First-principles data

Compound & System & Method & Remark & WBI of the In–Sb bond to the leaving group \\
\hline
the third transition state in the aqueous cleavage of the In-Sb bond of In(OH)2(H2O)-SbH2 (a cluster model of InSb) by HCl & 3 further explicit waters, etchant at 1 mol/L, its parts already together, a path on which the metal first binds the new group; at this point: In-Sb breaks & ωB97M-V/SMD//B3LYP-D4 & the vibrations don't confirm a saddle & 0.20 \\